DFT results

Within PBEsol+DMFT, hafnium manganese nitride (Hf₂MnN) (space group Cmcm, orthorhombic) is found to have a largest lasting moment of a d shell in the paramagnet of 3.296 μB and a largest instantaneous moment of a d shell of 3.509 μB.
LaCu₂Zn₂ intermetallic (space group I4/mmm, tetragonal) (+3% biaxial strain parallel to (110), zero out-of-plane strain) was studied in LDA, where its density of states within about 0.2 eV of the Fermi level equals 0.681 states/eV per atom.